Calculated properties

Mo6Cu7 (R-3m), +3% biaxial strain in the (0001) plane, other dimensions held
functional: LDA (VWN)
density of states N(E) averaged over approximately E_F ± 0.4 eV: 0.867 states/eV per atom

monoclinic Bi2Rh, biaxially strained by +3% in the (001) plane, cell otherwise fixed
functional: r2SCAN
density of states N(E) averaged over approximately E_F ± 0.4 eV: 0.368 states/eV per atom
ΔE vs. the undeformed cell: 29.36 meV per atom
mean in-plane stress (negative in compression): 5.906 GPa

Mo2Ga5 (P4/mbm)
functional: PBE
density of states N(E) averaged over approximately E_F ± 0.4 eV: 0.491 states/eV per atom

Te2MoO9 (#123)
functional: PBE
density of states N(E) averaged over approximately E_F ± 0.4 eV: 0.192 states/eV per atom